Calculated properties

NaLu2CuSe4 (R3m), (10-17) surface / r²SCAN+rVV10 / E$_{surf}$: 0.60 J/m²
As3 Bi1 Ga6 Ge2(110) (#8) / r2SCAN meta-GGA / E$_{surf}$: 0.52 J/m²
O6 W1 Y2(120) (#19) / r2SCAN meta-GGA / E$_{surf}$: 1.07 J/m²
N1 O2 Ti2(0001) (#166) / r2SCAN meta-GGA / E$_{surf}$: 0.04 J/m²
Bi4 In1 O16 Sc3(001) (#3) / r2SCAN meta-GGA / E$_{surf}$: 1.47 J/m²
B7 F64 Gd1 Sb8(10$\bar{1}$) (#6) / r²SCAN+rVV10 (remark: perhaps lowered by a distortion) / E$_{surf}$: 0.15 J/m²
Co1 Nb5(100) (#65), ISPIN = 1 / r2SCAN meta-GGA / E$_{surf}$: 2.24 J/m²
Hf2 Re1 W3(01$\bar{1}$5) (#166) / r2SCAN meta-GGA / E$_{surf}$: 3.29 J/m²
Cd1 Hf1 O3(001) (#62) / r2SCAN meta-GGA / E$_{surf}$: 1.27 J/m²
Be2SiS2Cl4 (Ibam), (100) surface / r2SCAN meta-GGA / E$_{surf}$: 0.02 J/m²
Ca17 Cu1 Mo5 O36 Re1(1$\bar{2}$0) (#1) / r2SCAN meta-GGA (remark: may be polar) / E$_{surf}$: 0.88 J/m²
As3 Hf3 K2 P4 Pd9(10$\bar{1}$) (#6) / r²SCAN+rVV10 / E$_{surf}$: 0.91 J/m²
Si1 Tc1 Ti1(112) (#62) / r2SCAN meta-GGA / E$_{surf}$: 2.24 J/m²
Co1 La2 O6 Sc1(11$\bar{2}$) (#14), ISPIN = 1 / r2SCAN meta-GGA (remark: perhaps lowered by a distortion) / E$_{surf}$: 1.34 J/m²
Ag1 Al3 Au2 Ti3(110) (#63) / r2SCAN meta-GGA / E$_{surf}$: 1.32 J/m²
Tl2ZrTeO6 (R3), (0001) surface / r2SCAN meta-GGA / E$_{surf}$: 0.04 J/m²
BaCaGa4O8 (Imm2), (310) surface / r2SCAN meta-GGA / E$_{surf}$: 1.23 J/m²
B2 C2 Ca1(101) (#140) / r2SCAN meta-GGA / E$_{surf}$: 1.49 J/m²
La3 S6 Se1 Ta1(10$\bar{1}$1) (#173) / r2SCAN meta-GGA / E$_{surf}$: 0.49 J/m²
Ti$_{2}$AlN MAX phase(10$\bar{1}$0) / r2SCAN meta-GGA / E$_{surf}$: 1.87 J/m²
Co8 Li3 Si8 Ti3 V5(0001) (#160), ISPIN = 1 / r2SCAN meta-GGA / E$_{surf}$: 2.05 J/m²
Na2 O7 W2(010) (#14) / r2SCAN meta-GGA / E$_{surf}$: 0.13 J/m²
As2 Cd1 Mg2(01$\bar{1}$2) (#164) / r2SCAN meta-GGA / E$_{surf}$: 0.52 J/m²
VW (Fd-3m), (210) surface / r2SCAN meta-GGA / E$_{surf}$: 3.46 J/m²